Simulation summary

r2SCAN+rVV10 predicts that rocksalt-structured GaN with 16.7% of its cation sites taken by Ca and 8.33% by Nb (0 GPa, Ga36Ca8Nb4N48 quasirandom supercell, single configuration) has an effective coordination number (ECN) of N of 4.1 and an average bond length lav of N of 2.054 Å.
r2SCAN+rVV10 predicts that calcium and tin co-doped AlN, hexagonal BN-like polymorph with planarity enforced, 16.7% and 16.7% of cation sites respectively (0 GPa, Al32Ca8Sn8N48 quasirandom supercell, single configuration) has an effective coordination number (ECN) of N of 4.0 and an average bond length lav of N of 2.011 Å.
r2SCAN+rVV10 predicts that layered hexagonal (held flat) AlN with Zn on 16.7% of the cation sites and Ti on 16.7% of the cation sites (clamped to the wurtzite phase's (0001) plane at 0% biaxial strain, one quasi-random Al32Zn8Ti8N48 cell) has an effective coordination number (ECN) of N of 3.5 and an average bond length lav of N of 1.854 Å.
r2SCAN+rVV10 gives Li+Hf co-substituted AlN in the zinc blende structure (cation site fractions: Li 12.5%, Hf 25%) (0 GPa, Al30Hf12Li6N48 quasirandom supercell, single configuration) an effective coordination number (ECN) of N of 3.8 and an average bond length lav of N of 1.946 Å.
r2SCAN+rVV10 gives Al0.75Sc0.25N:Hf,C (layered hexagonal, planarity enforced, Hf = 4.17% of cations, C = 4.17% of anions) (0 GPa, Al34Sc12Hf2C2N46 quasirandom supercell, single configuration) an effective coordination number (ECN) of N of 4.5, an average bond length lav of N of 2.005 Å, an effective coordination number (ECN) of C of 4.9 and an average bond length lav of C of 2.034 Å.
r2SCAN+rVV10 gives polar Pca2₁ Hf0.5Zr0.5O2 with anion-site N at 3.12% and charge-compensating O vacancies at 1.56% of the O sites (-2% biaxial strain relative to the polar phase's (111) plane, lowest-energy orientation for this phase, one Hf16Zr16O61N2 SQS cell) an effective coordination number (ECN) of N of 3.9 and an average bond length lav of N of 2.123 Å.
r2SCAN+rVV10 gives beryllium and titanium co-doped AlN, hexagonal BN-like polymorph with planarity enforced, 12.5% and 12.5% of cation sites respectively (0 GPa, Al36Be6Ti6N48 quasirandom supercell, single configuration) an effective coordination number (ECN) of N of 4.5 and an average bond length lav of N of 1.930 Å.
r2SCAN+rVV10 gives layered hexagonal (held flat) GaN with Sr on 12.5% of the cation sites and Hf on 12.5% of the cation sites (stress-free, one quasi-random Ga36Sr6Hf6N48 cell) an effective coordination number (ECN) of N of 3.3 and an average bond length lav of N of 1.994 Å.
r2SCAN+rVV10 predicts that strontium and silicon co-doped AlN, hexagonal BN-like polymorph with planarity enforced, 8.33% and 8.33% of cation sites respectively (0 GPa, Al40Sr4Si4N48 quasirandom supercell, single configuration) has an effective coordination number (ECN) of N of 4.1 and an average bond length lav of N of 1.942 Å.
r2SCAN+rVV10 predicts that rocksalt-structured GaN with 8.33% of its cation sites taken by Be and 8.33% by Hf (0 GPa, Ga40Be4Hf4N48 quasirandom supercell, single configuration) has an effective coordination number (ECN) of N of 5.2 and an average bond length lav of N of 2.066 Å.